DFT results

decomposition of adsorbed COOH to adsorbed CO and adsorbed OH on the Ru(101̄1) surface was studied in harmonic transition-state theory on r2SCAN+rVV10//rev-vdW-DF2 (remark: the same calculation in rev-vdW-DF2 missed its lab check on barriers), where its log₁₀ of the forward rate constant kf (s⁻¹) at 200 °C equals 8.0, its log₁₀ of the forward rate constant kf (s⁻¹) at 300 °C equals 9.1, its log₁₀ of the forward rate constant kf (s⁻¹) at 400 °C equals 9.9 and its log10 of the reverse rate constant in s⁻¹ at 300 °C, per site at unit coverages equals -1.8.
the reaction SiH* → H* + Si* on Mo(110) precovered with 6.2 Br per nm² (1.12 nm² cell) was studied in harmonic transition-state theory on r2SCAN+rVV10//rev-vdW-DF2 (remark: the same calculation in rev-vdW-DF2 missed its lab check on clean surfaces' barriers), where its log₁₀ of the forward rate constant kf (s⁻¹) at 200 °C equals 7.8, its log₁₀ of the forward rate constant kf (s⁻¹) at 300 °C equals 8.8, its log₁₀ of the forward rate constant kf (s⁻¹) at 400 °C equals 9.5 and its log10 of the reverse rate constant in s⁻¹ at 300 °C, per site at unit coverages equals 7.8.